{"compound": "diffusion of the O vacancy along the (100) twin boundary in monoclinic ZrO2", "system": "charge 0", "method": "PBEsol", "remark": "the same calculation in r2SCAN missed its lab check; a carrier is delocalized, so it depends on the cell's size; not relaxed in its magnetic state", "minimum migration barrier over directions, relative to the bulk value [eV]": -0.15, "migration barrier in the easiest direction minus the bulk's, plus the segregation energy [eV]": -0.11}